DFT results

We ran r2SCAN+rVV10 on Nb(Mo) in CaMoO4 [#141] (1 in every 6 substituted) and found that its net spin magnetisation per cell is 1 μ_B and its maximum local spin moment is 0.216 μ_B.

When N(O) in a sheet of TeO3 (1 in every 24 substituted) is calculated with DFT (PBEsol), the net spin magnetisation per cell is 1 μ_B and the maximum local spin moment is 0.769 μ_B.

When N(B) in LaMn2BSi2 [#123] (1 in every 4 substituted) is calculated with DFT-LDA (remark: doubtful: the result may owe much to the strain of another method's geometry), the net spin magnetisation per cell is 18.68 μ_B and the maximum local spin moment is 2.845 μ_B.

When As substituting for Te (next to 1 Cd and 3 Hg) in Cd3Hg2SeTe4 [R3m] (1 in 16) is calculated with BEEF-vdW (remark: doubtful: the moment doesn't fit the electron count, so bands are partly filled on this k-mesh), the net spin magnetisation per cell is 0.621 μ_B and the maximum local spin moment is 0.059 μ_B.

We ran HSEsol on a neutral Au-on-Ag antisite in MnAu9Ag2 [P4/mmm] (24-atom cell) (remark: not the ground state) and found that its net spin magnetisation per cell is 9.689 μ_B and its maximum local spin moment is 4.612 μ_B.

We ran DFT-LDA on Fe(Se) (site 1 of 2) in epsilon-InSe [#187] (x_Fe = 6.25%) and found that its net spin magnetisation per cell is 2.01 μ_B and its maximum local spin moment is 2.504 μ_B.

When neutral H(i) in CuAlF6 [#148] (32-atom supercell) is calculated with r2SCAN meta-GGA, the net spin magnetisation per cell is 7 μ_B and the maximum local spin moment is 1.198 μ_B.

When Yb(Lu) in zircon LuVO4 (1 in every 6 substituted) is calculated with r2SCAN+rVV10, the net spin magnetisation per cell is 1 μ_B and the maximum local spin moment is 0.937 μ_B.

When Ni(Cu) in stannite Cu2ZnGeS4 (1 in every 10 substituted) is calculated with DFT (PBEsol), the net spin magnetisation per cell is 0.979 μ_B and the maximum local spin moment is 0.542 μ_B.

When a neutral B vacancy in AgBGeO4 [I-4] (28-atom cell) is calculated with r2SCAN meta-GGA (remark: doubtful: the moment doesn't fit the electron count, so bands are partly filled on this k-mesh), the net spin magnetisation per cell is 1.222 μ_B and the maximum local spin moment is 0.155 μ_B.

We ran DFT (PBEsol) on Pd(Cu) in Be2CuGaTe4 [#121] (1 in every 4 substituted) (remark: doubtful) and found that its net spin magnetisation per cell is 0.194 μ_B and its maximum local spin moment is 0.065 μ_B.

We ran HLE17 on neutral Zn(In) in YInZnS3 [#63] (36-atom supercell) and found that its net spin magnetisation per cell is 0.990 μ_B and its maximum local spin moment is 0.392 μ_B.

We ran DFT (PBEsol) on a neutral Cu vacancy in MgH6Cu3O6Cl2 [P-3m1] (36-atom cell) and found that its net spin magnetisation per cell is 3 μ_B and its maximum local spin moment is 0.548 μ_B.

We ran DFT-LDA on neutral v(Cs) in cubic CsVF3 (40-atom supercell) (remark: doubtful) and found that its net spin magnetisation per cell is 0.000 μ_B and its maximum local spin moment is 2.589 μ_B.

We ran r2SCAN+rVV10 on neutral V(Mg) (site 1 of 2) in Mg2Cd2Zn3O7 [#160] (42-atom supercell) (remark: doubtful: the moment doesn't fit the electron count, so bands are partly filled on this k-mesh) and found that its net spin magnetisation per cell is 1.878 μ_B and its maximum local spin moment is 0.324 μ_B.

We ran DFT-LDA on Ge(In) (site 3 of 6) in In6GaP3As4 [#160] (x_Ge = 5.56%) (remark: doubtful) and found that its net spin magnetisation per cell is 0.001 μ_B and its maximum local spin moment is 0.000 μ_B.

When Si(N) (6-fold site) in BaHfN2 [#129] (1 in every 16 substituted) is calculated with r2SCAN+D3(BJ), the net spin magnetisation per cell is 1 μ_B and the maximum local spin moment is 0.331 μ_B.

When Au(Mn) in KMnF3 [#140] (1 in every 8 substituted) is calculated with LDA+U, the net spin magnetisation per cell is 4 μ_B and the maximum local spin moment is 4.177 μ_B.

When Bi(Cd) in Cu2CdSiS4 [#121] (1 in every 5 substituted) is calculated with DFT-LDA, the net spin magnetisation per cell is 1 μ_B and the maximum local spin moment is 0.218 μ_B.

When neutral Ga(i) in InCrGaF6 [#5] (27-atom supercell) is calculated with r2SCAN+rVV10, the net spin magnetisation per cell is 11 μ_B and the maximum local spin moment is 3.260 μ_B.

We ran r2SCAN meta-GGA on Mn substituting for Pt in L12 TiPt3 [Pm-3m] (1 in 24) (remark: doubtful) and found that its net spin magnetisation per cell is 2.234 μ_B.

We ran PBEsol+SOC on Te(Br) in Sr2H2BrI [#99] (1 in every 4 substituted) (remark: doubtful: the moment doesn't fit the electron count, so bands are partly filled on this k-mesh) and found that its net spin magnetisation per cell is 0.790 μ_B, its maximum local spin moment is 0.264 μ_B and its maximum absolute site-resolved orbital moment m_orb is 0.030 μ_B.

We ran DFT (PBEsol) on neutral V(Mg) in SrMg2WN4 [#31] (32-atom supercell) and found that its net spin magnetisation per cell is 2 μ_B and its maximum local spin moment is 0.204 μ_B.

We ran HSE06 hybrid DFT on As(Sn) in Sr2SnO4 [#138] (1 in every 4 substituted) (remark: doubtful) and found that its net spin magnetisation per cell is 0.500 μ_B and its maximum local spin moment is 0.125 μ_B.